Computed values

crystal, space group, system, method, calculated gap at face [eV]
Ba2Cu3VS6, C2/c, "(001) surface, ending in Cu over S", r²SCAN, 0.80
LaSiAs3, Pna21, "(110) surface, ending in La over LaAs", r²SCAN, 0.13
Sr5V3O12F, P63/m, "(0001) surface, ending in half a plane of Sr over 3 O", r²SCAN, 4.22
Ca1 O6 Sr5, "C2/m, monoclinic", "(1 0 -1) face, top layer Ca1 O6 Sr5, then Ca1 O6 Sr5", r²SCAN, 3.03
O6 Sc1 Y3, "Ia-3, cubic", "(2 0 1) face, top layer Y, then YO2", r²SCAN, 2.33
Al1 Ge1 Te3, "P-31m, trigonal", "(10-11) face, top layer Te, then Al", r²SCAN+rVV10, 1.17
Ba2 Ca1 O6 Pd3, "Fmmm, orthorhombic", "(0 0 1) face, top layer half a plane of Ba, then 2 O", r²SCAN, 1.37
Ge1 Sn3 Te4, "R3m, rhombohedral", "(11-20) face, top layer half a plane of Sn2Te2, then SnGeTe2", r²SCAN+rVV10, 0.24
dithorium oxide phosphate (Th2O(PO4)2), "Cmce, orthorhombic", "(0 0 1) face, top layer O, then P", r²SCAN, 4.56
alpha-silver difluoride, -, "(0 0 1) face, top layer F, then Ag", r²SCAN, 0.74
O5 Si1 W1, "C2/c, monoclinic", "(0 0 1) face, top layer half a plane of SiO, then O", r²SCAN, 2.34
Fe2 S3 Tl1, "P21/m, monoclinic", "(1 0 0) face, top layer S, then Tl", r²SCAN, 1.19
BiInO3, Pna21, "(100) surface, ending in O over O and Bi", r²SCAN, 2.93
moganite (silicon dioxide), -, "(0 0 1) face, top layer O, then Si", r²SCAN, 2.73
Ba1 Ge7 P12, "R-3, rhombohedral", "(11-20) face, top layer half a plane of BaGe, then P", r²SCAN, 0.14
C13H14Cl2N2Zn, P21/m, "(001) surface, ending in 2 H over 2 H and H2Cl", r²SCAN+rVV10, 3.64
CuMg2(PO4)2, P-1, "(001) surface, ending in O over O and Mg", r²SCAN, 1.88
Cu2 Hf1 S5 Sr2, "C2/m, monoclinic", "(1 0 -1) face, top layer Cu, then S", r²SCAN, 0.40
Al1 Ca3 N3, "P21/c, monoclinic", "(0 0 1) face, top layer Ca, then N", r²SCAN, 1.31
TiTa3O6, R-3, "(21-34) surface, ending in TiO2 (out of TiTa3O6) over TaO2 (out of TiTa3O6), TiTa2O4 (out of TiTa3O6), Ta3O4 (out of TiTa3O6) and TiTa3O6", r²SCAN+U, 0.64
F12 Mn1 Sb2, "P-1, triclinic", "(0 0 1) face, top layer F, then F, F and Sb", r²SCAN+U+rVV10, 3.50
Au1 O1 Rb1, "I4/mmm, tetragonal", "(0 0 1) face, top layer Au1 O1 Rb1, then Au1 O1 Rb1", r²SCAN, 1.46
Ba2BiInS5, Cmc21, "(010) surface, ending in S over S", r²SCAN+rVV10, 1.50
Cr1 O6 W1 Y1, "Pna21, orthorhombic", "(1 0 0) face, top layer half a plane of O, then half a plane of O, WO, Cr, O, Y, 2 O, 2 O, Y, O, Cr, WO, 2 O, 2 O and WO", r²SCAN+U, 2.09
SnGeO3, P21/c, "(100) surface, ending in O over Ge", r²SCAN+rVV10, 2.19
C6H2Cl4InN2S4, Cmcm, "(110) surface, ending in Cl (out of N2H2Cl) over 2 Cl (out of S2Cl2), In, 2 S (out of S2Cl2), N2H2 (out of N2H2Cl) and C4Cl", r²SCAN+rVV10, 0.50
Ba(OH)2·H2O, "Pmc21, orthorhombic", "(1 2 0) face, top layer H, then H and Ba", r²SCAN+rVV10, 4.48
CaMg2F6, C2/m, "(010) surface, ending in CaMg2F6 over CaMg2F6", r²SCAN, 6.97
double perovskite La2MgPtO6, -, "(1 1 1) face, top layer O, then 3 O", r²SCAN, 0.95
Ag1 Ga1 O4 Pt1, "Imma, orthorhombic", "(1 0 1) face, top layer half a plane of Ga, then Ag", r²SCAN, 0.00
Ba1 F1 O5 Se1 V1, "Pbca, orthorhombic", "(0 1 0) face, top layer F, then Ba", r²SCAN, 3.34
C16H12MnN2O4, "P-1, triclinic", "(0 1 1) face, top layer NH, then H (out of CH), C, C, 2 C (out of C2H) and H", r²SCAN+rVV10, 0.95